NH2 adsorbed on the MeCp-precovered Rh(111) surface (1.9 MeCp/nm²), lateral cell area: 1.57 nm² by rev-vdW-DF2 (remark: this method missed its lab check on clean surfaces) -> formation energy relative to NH3(g) and H2(g) -0.31 eV
argon at the coincidence-lattice interface of copper (111) with the (0001) face of β-phase Si3N4, A = 0.50 nm² per solute, coincidence lattice of 9:1 surface meshes, azimuthal rotation 0°, Si3N4 strained by -0.3% and -0.3% by DFT-r2SCAN (remark: not checked against measurements; an idealized interface, with no sites tried inside the Si3N4) -> segregation energy at the preferred site with respect to the substitutional position in bulk Cu (negative = exothermic) -2.28 eV
amorphous In-Ga-Zn oxide (In:Ga:Zn = 4:1:1), O atom (bonded to 2 In and 1 Ga; to 3 In without the defect; 3.83 Å from the defect) at interstitial H (charge +1; as a hydroxyl; nearest metals Ga at 2.6 Å, In at 2.6 Å, In at 2.8 Å, In at 3.0 Å and In at 3.3 Å) by LAK on r²SCAN geometries (remark: such values missed their lab check; a learned potential made the glass; the structure isn't a minimum in HSE06; includes a lasting rearrangement of the glass) -> ¹⁷O quadrupole coupling constant (C_Q) 4.55 MHz
ordered AlSb0.5As0.5 (P-4m2, no. 115), substitutional Zn on the Al site (ZnAl), ordered alloy, chemical potentials referenced to the elemental phases by DFT-HSE06 (remark: not converged with the cell's size; not checked against measurements) -> ΔEf(q = 0) with the Fermi energy at the VBM 1.01 eV
gaseous ZnH(SiH3), name: hydrido(silyl)zinc by G0W0@ωB97X-D3(BJ)//ωB97X-D3(BJ) -> binding energy of occupied level 1, counted from the highest, with levels of like energy grouped 9.7 eV
beta-Ga2O3 (C2/m, no. 12), S-vacancy pair (SO–VGa), energetically preferred configuration in each charge state by DFT-r2SCAN (remark: not checked against measurements) -> charge-state -3 relaxation volume, Fermi level pinned to the valence band edge 8.5 Å³, V_rel (q = -3, EF = CBM) -13.2 Å³, ∂E^f/∂ε_biax, (001) plane, tensile ε > 0, q = -3, EF = VBM 38 meV/%, strain derivative of the defect formation energy under uniaxial tension along [100], charge state -3, Fermi level at the VBM -64 meV/%
HF attack with H3O⁺ on the Ge-Ge bond of GeH(GeH3)2-GeH3 in aqueous solution (germanium cluster model), 3 more H2O in the explicit shell, preassociated etchant at 1 mol/L, dissociative (bond breaks first) by ωB97M-V/SMD//B3LYP-D4 (remark: this method missed its lab check; ωB97M-V's barriers for Ge and SiGe are far above those from measured etch rates) -> gas-phase electronic energy term in the Gibbs free energy barrier ΔG‡ at 25 °C 85.8 kJ/mol, continuum solvation component of the Gibbs free energy barrier at 25 °C 39.3 kJ/mol, ΔZPVE term in ΔG‡ (25 °C) -2.6 kJ/mol, thermal enthalpy correction to ΔG‡ (excluding ZPE) at 25 °C 4.3 kJ/mol, ΔG‡ − ΔH‡ at 25 °C (entropic term, −TΔS‡) 46.6 kJ/mol
a-HfO2 on monolayer WSe2, O atom (bonded to 4 Hf at 2.12 to 2.26 Å; 2.4 Å from the defect's centre; 6.5 Å into the amorphous HfO2 from the interface) at an O vacancy (charge 0; 4.2 Å into the amorphous HfO2 from the interface) in a stack by PBEsol ΔSCF on HSE06+D3(BJ) geometries (remark: atoms' shifts narrowly missed their lab check; one small model of the interface) -> EB(O 1s, with defect) − EB(O 1s, same atom without defect) 0.24 eV, initial-state part of the defect-induced O 1s BE shift (same atom, with vs. without the defect) 0.32 eV, contribution of final-state screening to the oxygen 1s XPS shift compared with the same atom without the defect -0.08 eV
Zn2SnO4 (P4122), interstitial Mo, in the growth that favours it most, with chemical potentials relative to the elements of -0.86 eV for Mo by r²SCAN with HSE06 band edges (remark: a lower state may be missing; an unsure finite-size correction; not checked against measurements) -> ΔEf(q = +6) with the Fermi energy at the VBM -8.72 eV, ΔEf(q = +5) with the Fermi energy at the VBM -7.74 eV
Pt diffusion along the coincidence interface of Rh(111) with Ti-terminated TiN(111), matched at 16:13 surface cells, rotated by 13.9°, TiN strained by -0.4% and -0.4% by DFT-PBEsol (remark: the same calculation in r2SCAN missed its lab check; an idealized interface) -> substitutional platinum energy relative to the most stable platinum state there 0.00 eV
amorphous multicomponent oxide with In, Ga and Zn cations in a mole ratio of 1:3:6, O atom (neighbours Zn at 1.95 Å (which has 4 O), Ga at 1.96 Å (3 O), Zn at 1.98 Å (4 O), In at 2.21 Å (5 O); 3.21 Å from the defect) at an O vacancy (charge 0; the missing O was bonded to 1 Ga and 2 Zn; nearest metals Zn at 1.3 Å, Ga at 1.6 Å, Ga at 2.8 Å, Zn at 2.9 Å and Zn at 3.4 Å), broadened by 1 eV, energy scale aligned to the experimental peak of ZnO by r²SCAN with half a core hole (remark: not checked against measurements; a learned potential made the glass) -> O K-edge XAS cross section at the maximum of the sole peak 1.31 Mb
rutile TiO2, substitutional Au on the Ti site (AuTi), N↑ − N↓ equivalent to 0 μB at q = -1 and 1 μB at q = -2 by DFT-r2SCAN (remark: depends on the cell's size; a lower state was found; such values missed their lab check) -> reorganization energy in charge state -1, from the optimized geometry of charge state -2 0.87 eV, Huang–Rhys factor in charge state -1, starting from the geometry of charge state -2 14, 1D effective phonon energy ħΩ, charge -1, -1/-2 CCD 52 meV, reorganization energy in charge state -2, from the optimized geometry of charge state -1 0.73 eV, Huang–Rhys factor in charge state -2, starting from the geometry of charge state -1 13, 1D effective phonon energy ħΩ, charge -2, -1/-2 CCD 45 meV